{"compound": "TaAl₃", "space_group": "I4/mmm, #139", "system": "D022 structure, in biaxial tension in (100), equal strains in the plane, free along its normal", "method": "r2SCAN meta-GGA", "remark": "past the first instability in r2SCAN", "lowest phonon frequency (over a small supercell's wavevectors without the translations, negative if imaginary, at 9% biaxial strain) [THz]": -1.44}
{"compound": "ZrN", "space_group": "Fm-3m", "system": "under a constant hydrostatic pressure of 8 GPa, in tension along [100], other stresses relaxed, stress and strain counted from the hydrostatic state", "method": "r2SCAN meta-GGA", "lowest phonon frequency (over a small supercell's wavevectors without the translations, negative if imaginary, at 7.5% tensile strain) [THz]": 2.53}